DFT results

RPBE//rev-vdW-DF2 gives the surface reaction Si3H8_ad → SiH3SiH2SiH2_ad + H_ad on Si-precovered, Si-terminated C54-TiSi2(111) (8.8 Si_ad nm⁻²) (1.36 nm² of surface per periodic cell) an E_TS − E(separately adsorbed products) of 1.53 eV and an E_a,app (from the gas-phase reactant) of 1.28 eV.